First-principles data

Compound	Space group	Theory	Formation energy from the elements [eV per atom]	observed
Bi4Ba2CsO12	P4/mmm, no. 123	r²SCAN+rVV10	-1.6	-
B6TeO12	Pnnm, no. 58	HSE06	-2.0	-
MoSeS	P-3m1, no. 164	r²SCAN+D4	-0.9	-
Y4BS3	Pm-3m	PBEsol	-1.7	-
V4SiC3	P63/mmc, no. 194	r2SCAN	-0.6	-
AlGa4	I4/m, no. 87	PBEsol	0.0	-
NiGeS	P213, no. 198	r²SCAN+rVV10	-0.4	-
WLiOF4	P4/n, no. 85	r²SCAN+U	-2.8	-
MgNaN	P4/nmm, no. 129	r2SCAN	-0.4	-
BaLaThCu3Bi3Sb	Cc	r²SCAN+rVV10	-0.7	-
InPtNa4	P63/mmc, no. 194	r2SCAN	-0.2	-
HfNiNa2O4	C2/c, no. 15	r²SCAN+U	-2.5	-
SrPd2Au4	I4/mmm	r2SCAN	-0.5	-
Re2Mg5H12	R-3m, no. 166	r2SCAN	-0.3	-
merenskyite (PdTe2)	-	optB86b-vdW	-0.3	formation enthalpy = -75.75 kJ/mol (298.15 K, solution calorimetry)
Pb2BaO	P4/nmm, no. 129	r²SCAN+rVV10	-1.3	-
AuS	P21/c, no. 14	r²SCAN+rVV10	-0.1	-
SnIn2Se3	P3m1, no. 156	r2SCAN	-0.5	-
orthorhombic InLiS2	-	r2SCAN	-1.1	-
ZnHg2Te3	Cc, no. 9	r2SCAN	-0.3	-
Rh2Co3Fe3	P4/mmm, no. 123	r2SCAN	-0.2	-
Rh15FeO24	P1, no. 1	r²SCAN+U	-1.0	-
Os2Re2BaB4	P-4, no. 81	r2SCAN	-0.2	-
Cu2RhHf	I4/mmm, no. 139	r2SCAN	-0.5	-